Calculated properties

1. H-terminated Si<sub>0.5</sub>Ge<sub>0.5</sub>(100)-(2×1) (one H per dimer atom), surface Ge atom (bonded to H and 3 Si; level with the surface's top heavy atom): r2SCAN+rVV10 (remark: one random arrangement of the alloy) d(Ge–H) 1.54 angstrom, min. Ge-Si bond distance 2.40 angstrom, maximum Ge–Si bond length 2.44 angstrom